We ran optB88-vdW on SrTiSb2 (R-3m) and found that its electronic density of states near the Fermi level (within about 0.2 eV) is 0.405 states/eV per atom and its ⟨v_F⟩ is 3.760 10⁵ m/s. We ran TASK on orthorhombic oxygen (Cmcm, orthorhombic) (started as P-1) and found that its theoretical smallest valence-to-conduction band gap at the same k-point is 1.284 eV.